{"compound": "dissociation of adsorbed NH3 into adsorbed NH2 and H on Ir(111) with 1.9 preadsorbed Cp ligands per nm²", "system": "slab area 1.61 × 10⁻¹⁴ cm² per cell", "method": "rev-vdW-DF2", "remark": "this method missed its lab check on clean surfaces' barriers; the layer has a lower arrangement that the search missed; any barrier to entering the layer is left out", "E_TS − E(gas-phase reactant) [eV]": 0.19}
{"compound": "the reaction Ru(C2H5)Cp(CO)2* → Ru(CH3CH)Cp(CO)2* + H* on Ru(0001) precovered with 5.0 C2H5 per nm²", "system": "1.59 nm² cell", "method": "RPBE//rev-vdW-DF2", "remark": "the layer rearranges into a higher form than its reference, and a lower one may exist; the search may have missed a lower arrangement of the layer; any barrier to entering the layer is left out", "E_TS − E(gas-phase reactant) [eV]": 3.38}
{"compound": "elementary step BI3* + * → BI2* + I* on Mo(321)", "method": "r2SCAN+rVV10//rev-vdW-DF2", "remark": "the same calculation in rev-vdW-DF2 missed its lab check; the saddle is mainly another motion than the bond's breaking; a reactant or product has no intact minimum; further bonds break past the saddle", "E_TS − E(gas-phase reactant) [eV]": -2.46}
{"compound": "SiI3OCH3_ads → SiI2OCH3_ads + I_ads on silicon-terminated NbSi2(10-12)", "method": "RPBE//rev-vdW-DF2", "remark": "further bonds break past the saddle", "E_TS − E(gas-phase reactant) [eV]": 0.55}
{"compound": "CH3F_ads → CH3_ads + F_ads on silicon-terminated Mo5Si3(110)", "method": "RPBE//rev-vdW-DF2", "remark": "a structure isn't fully relaxed", "E_TS − E(gas-phase reactant) [eV]": 1.02}
{"compound": "the reaction Ti(CH3CH(CH3)O)4* → Ti(CH3CH(CH3)O)3* + CH3CH(CH3)O* on Si-terminated C54-TiSi2(111) precovered with 8.8 Si per nm²", "system": "1.82 nm² cell", "method": "RPBE//rev-vdW-DF2", "remark": "the search may have missed a lower arrangement of the layer; the path may rise further; only an estimate, as no saddle converged", "E_TS − E(gas-phase reactant) [eV]": 0.42}
{"compound": "BH2OC(CF3)(CHC(CF3)(O))* → BHOC(CF3)(CHC(CF3)(O))* + H* on Rh(100)", "method": "r2SCAN+rVV10//rev-vdW-DF2", "remark": "the same calculation in rev-vdW-DF2 missed its lab check", "E_TS − E(gas-phase reactant) [eV]": -3.30}
{"compound": "decomposition of Al(C2H5)3* to Al(C2H5)2* + C2H5* on Cl-covered Al/Co-terminated CoAl(110) at 4.4 Cl/nm²", "system": "slab area 0.91 × 10⁻¹⁴ cm² per cell", "method": "RPBE//rev-vdW-DF2", "remark": "the saddle has no imaginary mode on a rigid slab; the layer rearranges into a higher form than its reference, and a lower one may exist", "E_TS − E(gas-phase reactant) [eV]": 1.14}
{"compound": "WSi2(112) surface reaction WOCl4* → WCl4* + O* (tetragonal structure, Si-terminated slab, 14.5 at./nm² of preadsorbed Si)", "system": "slab area 1.24 × 10⁻¹⁴ cm² per cell", "method": "rev-vdW-DF2", "remark": "this method missed its lab check on clean surfaces' barriers; the barrier may be too high, as the path starts above the reactants' lowest state; the saddle has no imaginary mode on a rigid slab; the search may have missed a lower arrangement of the layer; further bonds break past the saddle", "E_TS − E(gas-phase reactant) [eV]": -1.37}
{"compound": "reaction Cu(iPr-amd)* → Cu* + iPr-amd* on Al-terminated θ-CuAl2(001) precovered with 5.5 C2H5 per nm²", "system": "1.83 nm² cell, iPr-amd: N,N'-diisopropylacetamidinate", "method": "rev-vdW-DF2", "remark": "this method missed its lab check on clean surfaces' barriers; the surface itself rearranges; the layer rearranges into a higher form than its reference, and a lower one may exist", "E_TS − E(gas-phase reactant) [eV]": -1.07, "ΔE_a,app (covered − clean), with gas-phase reference states [eV]": 2.62}
{"compound": "reaction AlH3(N(CH3)3)* → AlH2(N(CH3)3)* + H* on Al/Ir-terminated IrAl(110) precovered with 15.6 Ir per nm²", "system": "slab area 1.02 × 10⁻¹⁴ cm² per cell", "method": "r2SCAN+rVV10//rev-vdW-DF2", "remark": "the same calculation in rev-vdW-DF2 missed its lab check on clean surfaces' barriers", "E_TS − E(gas-phase reactant) [eV]": -4.52}
{"compound": "F loss from MoF6* to give MoF5* and F* on the Si-terminated (112) facet of tetragonal-phase MoSi2 already carrying 4.8 I adatoms per nm²", "system": "slab area 1.24 × 10⁻¹⁴ cm² per cell", "method": "optB88-vdW//rev-vdW-DF2", "remark": "the same calculation in rev-vdW-DF2 missed its lab check on clean surfaces' barriers; the surface itself rearranges; the layer rearranges into a higher form than its reference, and a lower one may exist; any barrier to entering the layer is left out", "E_TS − E(gas-phase reactant) [eV]": -0.98}
{"compound": "the reaction Ti(CH3)Cl3* → TiCl3* + CH3* on Al-terminated Al3Ti(110) precovered with 5.7 C2H5 per nm²", "system": "1.4 nm² cell", "method": "optB88-vdW//rev-vdW-DF2", "remark": "the same calculation in rev-vdW-DF2 missed its lab check on clean surfaces' barriers; the program warned about an electronic state; the layer rearranges into a higher form than its reference, and a lower one may exist; a lower path may have been missed; only an estimate, as no saddle converged", "E_TS − E(gas-phase reactant) [eV]": 1.46}
{"compound": "elementary step Si2Cl6* → SiCl2SiCl3* + Cl* on CoSi2(111) (Si termination) with CO pre-adsorbed at 3.6 per nm²", "system": "slab area 1.12 × 10⁻¹⁴ cm² per cell", "method": "RPBE//rev-vdW-DF2", "E_TS − E(gas-phase reactant) [eV]": 2.07, "ΔE_a,app (covered − clean), with gas-phase reference states [eV]": 0.37}